Computed values

(001) alpha-MgH2 surface (P42/mnm), thickness t = 15.0 Å
functional: PBE
E_surf: 0.69 J m⁻²

Se (P3121), neutral vacancy, 27-atom cell, chemical potentials of the pure elements
functional: PBE+D3(BJ)
defect formation energy: 1.30 eV

BP (P63/mmc), sheet, 2 layers
functional: LDA
cleavage energy Ecl: 0.17 J m⁻²

Ba3Zr2Nb2O12 (R-3m)
functional: PBEsol
cell volume per atom: 14.4 Å3/atom

In2GeSiO7 (Cm)
functional: HSE06@PBE
calculated largest eigenvalue gap in the neighborhood of the Fermi level: 4.179 eV
calculated gap between the highest occupied and lowest unoccupied levels: 4.179 eV

In2S3 (R-3c), (10-11) surface, 11.0 Å film
functional: PBE
E_surf: 0.30 J m⁻²

rhombohedral WS2, ultrathin sheet, 2-layer
functional: vdW-DF-cx
calculated minimum direct energy gap: 1.875 eV
experiment: bulk WS2 (3R, R3m): smallest direct gap 2.06 eV (77 K, A exciton transition energy, exciton binding not added)

VNbO4 (F222)
functional: vdW-DF-cx
density of states within about 0.4 eV of the Fermi energy: 0.530 states/eV per atom
spin polarization near EF: 89.64 %
max. atomic spin moment ms: 1.673 μ_B

chalcopyrite AgGaTe2
functional: PBE
E_f: -0.29 eV per atom
experiment: formation enthalpy -140.2 kJ/mol

GeBi2Te4 (R-3m), ultrathin sheet, 2-layer
functional: LDA (VWN)
calculated bandgap energy: 0.59 eV
experiment: bulk GeBi2Te4 (R-3m): band gap 0.18 eV

(11-20) TiS surface (P-6m2), thickness t = 8.2 Å
functional: PBE
density of states within about 0.2 eV of the Fermi energy: 0.891 states/eV per atom

BaSrLaRuO6 (R3)
functional: optB88-vdW
max. atomic spin moment ms: 1.885 μ_B
enthalpy of mixing ΔH_mix from the R-3 end members Ba2LaRuO6 and Sr2LaRuO6: 8.396 meV per atom